| compound | symmetry | system | method | remark | result |
|---|---|---|---|---|---|
| RhTi2 | #139 | - | rSCAN | doubtful: it includes the strain energy of another functional's geometry | enthalpy of formation -0.67 eV per atom |
| FeSr2AsO6 | #87 | ferromagnetically ordered | r2SCAN | - | max. atomic spin moment m_s 4.080 μ_B; median of the energy distribution of optical transitions 7.661 eV |
| Co8W2MoTa | #156 | - | HISS+SOC | doubtful: the average over energy may be far from the value at the Fermi level itself, and can even change the other way | D(E) averaged from about 0.4 eV below to about 0.4 eV above E_F 0.539 states/eV per atom |
| NbMoTe4 | Amm2 | -0.8% uniaxial strain along [100] | r2SCAN+rVV10 | - | D(E) averaged from about 0.2 eV below to about 0.2 eV above E_F 0.555 states/eV per atom; energy relative to the unstrained structure 0.597 meV atom⁻¹; uniaxial stress σ (positive in tension) -0.858 GPa |
| AlScBa3O6 | #63 | - | r2SCAN | - | atomic volume 15.7 Å3/atom |
| Pd3CoTa8 | #123 | - | r2SCAN | - | D(E) averaged from about 0.4 eV below to about 0.4 eV above E_F 0.815 states/eV per atom |
| Al4NAs3 | #38 | P = 6 GPa | r2SCAN | - | distance from Al to its farthest first-shell neighbor 2.319 Å; volumetric change -5.898 % |
| GaTlSTe | #156 | - | r2SCAN+rVV10 | doubtful: it includes the strain energy of another functional's geometry | enthalpy of formation -0.30 eV per atom |
| CsZnCoH6 | P312 | - | r2SCAN | - | Debye temperature from elastic constants 304.7 K |
| NiCo2Mo3Si3 | #156 | -1% uniaxial strain parallel to [1-100] | r2SCAN | - | atomic volume 14.1 Å3/atom |
| Al5GaP4As2 | #8 | biaxially strained by +2% in the (001) plane | PBEsol | - | electron effective mass m* 0.23 mₑ |
| PbSrH2O2ClBr | #156 | +1.6% [11-20] uniaxial strain, lateral dimensions fixed | r2SCAN | - | electron effective mass m* 0.52 mₑ |
| vacancy-ordered double perovskite PtRb2Cl6 | - | (001) in-plane biaxial strain of +1%, no out-of-plane cell relaxation | r2SCAN | doubtful | electron effective mass m* 0.78 mₑ |
| Cu16Rh4TiTa3 | #215 | P = 4 GPa | BEEF-vdW | - | D(E) averaged from about 0.4 eV below to about 0.4 eV above E_F 0.463 states/eV per atom |
| TiSe2 | - | nanosheet | PBEsol | - | electron work function 5.32 eV |
| Sn2SeTe | - | nanosheet | LDA | - | electron affinity (EA) 3.96 eV |